{"formula": "LuOs2Al10", "sg": "Cmcm", "case": "(010) surface", "xc": "DFT-r2SCAN", "surface energy [J/m2]": 1.56}
{"formula": "ordered Mg0.8Hg0.2S", "sg": "R3m", "xc": "r²SCANh, of the electrons alone, at long wavelengths", "birefringence": 0.056, "refractive index": 2.076}
{"formula": "Ga1 O3 Si1", "sg": "P1", "case": "gap: HSE06, wavelength: 248, thickness: 500", "xc": "r²SCAN with independent particles and HSE06's gap, at long wavelengths", "long-wave refractive index by independent particles": 1.73, "long-wave birefringence by independent particles": 0.090}
{"formula": "Al1 Tc1", "sg": "P4/nmm", "xc": "DFT-PBEsol", "phonon-limited resistivity at 300 K [μΩ cm]": 22.8}
{"formula": "Bi1 Cd1 Cl1 O2", "sg": "P21/m", "xc": "r²SCAN+D4", "density [g/cm³]": 6.91, "energy above competing phases [meV/atom]": -17}
{"formula": "chalcopyrite-type zinc tin phosphide", "xc": "DFT-HSE06", "least vertical distance from the electrons' band to the next, near its edge, in HSE06, up to 5 eV [eV]": 0.25}
{"formula": "ordered Mg0.5Zn0.5O", "sg": "Pna21", "xc": "DFT-r2SCAN", "bulk modulus [GPa]": 137}
{"formula": "B2 Ti2 W1", "sg": "P4/mbm", "xc": "DFT-r2SCAN", "density [g/cm³]": 8.71, "energy above competing phases [meV/atom]": 41, "cohesive energy [eV/atom]": 6.62, "states at Fermi level [per eV per atom]": 0.43}
{"formula": "Sb1 Te4 Th5", "sg": "P4/mmm", "xc": "r²SCAN+rVV10", "highest zone-centre line's slope with pressure [cm⁻¹ per GPa]": 2.76, "highest zone-centre line's Grüneisen parameter": 1.82, "highest Raman-active line's slope with pressure [cm⁻¹ per GPa]": 2.88, "least Grüneisen parameter of a zone-centre line above 50 cm⁻¹": 1.49, "bulk modulus under hydrostatic pressure [GPa]": 89, "highest vibration at Γ, without the longitudinal shift [cm⁻¹]": 136}
{"formula": "Fe2 Sc6 Tl1", "sg": "Immm", "xc": "DFT-r2SCAN", "net moment [μB/atom]": 0.12}
{"formula": "(010)-oriented phosphorus sesquisulfide surface", "sg": "Pnma", "xc": "r²SCAN+rVV10", "surface energy [J/m2]": 0.14}
{"formula": "Mg2 N2 Zn1", "sg": "I4/mmm", "xc": "DFT-HSE06", "calculated band gap [eV]": 1.33}
{"formula": "O2 Sc2 Sn1", "sg": "I4/mmm", "xc": "r²SCAN+rVV10", "bulk modulus [GPa]": 83}
{"formula": "Ga1 S2 Y3", "sg": "C2/m", "case": "temperature: 300", "xc": "DFT-r2SCAN", "share of the heat-carrying phonons' scattering that is by four-phonon collisions at 300 K by the Boltzmann equation in r2SCAN [%]": 4.2, "free path beyond which half of the heat is carried at 300 K by the Boltzmann equation in r2SCAN [nm]": 55.9, "rise in the lattice thermal conductivity in r2SCAN at 300 K with one isotope of each element [%]": 0.5}
{"formula": "Al1 Cd1 Sb1 Te1", "sg": "R3m", "xc": "Slack's formula on r²SCAN+rVV10's elastic constants", "lattice thermal conductivity at 300 K by Slack's formula [W/(m K)]": 4.1}
{"formula": "Mg8Ag", "sg": "Cmcm", "xc": "HSE06, intrinsic part, bands filled at 300 K", "remark": "two meshes differ by 47", "spin Hall conductivity in HSE06 with the spin along its own flow [ħ/e S/cm]": 48}
{"formula": "Co1 Ho1 Si2", "sg": "Cmcm", "xc": "r²SCAN, from the Fermi surface", "mean plasma frequency [eV]": 4.73}
{"formula": "Cu3 Ga1", "sg": "P63/mmc", "xc": "revTPSS", "net moment [μB/atom]": 0.00}
{"formula": "N4 Sc1 Zr4", "sg": "I4/m", "xc": "DFT-r2SCAN", "root-mean-square Fermi velocity [10⁵ m/s]": 4.75, "plasma frequency along a [eV]": 3.68, "plasma frequency along b [eV]": 3.68, "plasma frequency along c [eV]": 4.85}
{"formula": "Ga2 Mg2 S3 Te2", "sg": "P-3m1", "xc": "Boltzmann equation in r²SCAN+rVV10", "share of the lattice thermal conductivity that is tunnelling between modes at 300 K by the Boltzmann equation in r2SCAN [%]": 4.59, "ratio of the best direction's lattice thermal conductivity to the worst's at 300 K by the Boltzmann equation in r2SCAN": 6.74, "lattice thermal conductivity in its worst direction at 300 K by the Boltzmann equation in r2SCAN [W/(m K)]": 0.78, "mean width of the phonons, as a share of their frequency, at 300 K by the Boltzmann equation in r2SCAN [%]": 3.47, "mean lattice thermal conductivity at 300 K by the Boltzmann equation in r2SCAN [W/(m K)]": 3.75}
{"formula": "As5 O14 Sc1", "sg": "Pnma", "xc": "DFT-HSE06", "calculated band gap [eV]": 4.65}
{"formula": "Li1 S2 Sm1", "sg": "R-3m", "xc": "DD-r²SCANH", "remark": "4f levels left out", "excess of the least direct gap over the band gap by DD-r2SCANH [eV]": 0.97}
{"formula": "Cs1 F6 Ga1 Zn1", "sg": "Imma", "xc": "r²SCAN0", "calculated band gap [eV]": 7.85}
{"formula": "(001)-oriented Si3 Tc5 surface", "sg": "I4/mcm", "xc": "DFT-r2SCAN", "work function [eV]": 4.55}
{"formula": "Sr3P4", "sg": "Fdd2", "xc": "DFT-HSE06", "energy of formation [eV/atom]": -1.06}
{"formula": "O8 Pb2 Ti3", "sg": "C2/m", "xc": "r²SCANh, of the electrons alone, at long wavelengths", "birefringence": 0.168, "refractive index": 2.272}
{"formula": "ilmenite-type CuVO3", "sg": "R-3", "case": "(10-11) surface", "xc": "r²SCAN+U", "surface energy [J/m2]": 0.72}
{"formula": "Au2InGa", "sg": "Pmmn", "xc": "DFT-r2SCAN", "net moment [μB/atom]": 0.00}
{"formula": "Fe14 Si1 Ti1", "sg": "Cmmm", "xc": "DFT-r2SCAN", "energy of formation [eV/atom]": -0.10}
{"formula": "SmAgO2", "sg": "R-3m", "xc": "r²SCAN, harmonic", "lowest optical phonon at Γ (negative if imaginary) by r2SCAN [cm⁻¹]": 81, "highest phonon at Γ without the LO shift by r2SCAN [cm⁻¹]": 600, "lowest phonon among the waves that double the cell (negative if imaginary) by r2SCAN [cm⁻¹]": 13, "most imaginary phonon (negative, or 0 if there is none) by r2SCAN [cm⁻¹]": 0, "top of the phonon spectrum by r2SCAN [cm⁻¹]": 642, "mean phonon frequency by r2SCAN [cm⁻¹]": 261}
{"formula": "Mg1 P2 Zn2", "sg": "P-3m1", "case": "temperature: 900, bands: hse06, doping: 21", "xc": "Boltzmann transport at a constant relaxation time (r²SCAN's bands fitted to HSE06's, with spin-orbit coupling)", "Seebeck coefficient with 10²¹ holes per cm³ at 900 K from the bands alone [μV/K]": 116, "conductivity mass with 10²¹ holes per cm³ at 900 K [mₑ]": 0.71, "complexity factor with 10²¹ holes per cm³ at 900 K": 2.9, "peak power factor with holes at 900 K for 10 fs [μW/(cm K²)]": 54.5, "peak power factor with holes at 900 K for 10 fs along the best axis [μW/(cm K²)]": 57.6, "ratio of the best axis's peak power factor with holes at 900 K to the worst axis's at that doping": 1.2}
{"formula": "strontium metavanadate", "sg": "Pnma", "xc": "DFT-r2SCAN", "density [g/cm³]": 4.22, "energy above competing phases [meV/atom]": -3, "cohesive energy [eV/atom]": 5.95}